Simulation summary

formula, symmetry, theory, net magnetic moment μ [μB per atom]
Cr2NbN3, Immm, PBEsol, 0.73